SevenNet-l3i5 (machine-learned potential) run on TiNbCo2NiAl (space group C2/m) finished: formation enthalpy = -0.41 eV/atom
PBEsol run on InGaS2 (space group Pmn21) finished: static dielectric constant ε0 = 17.2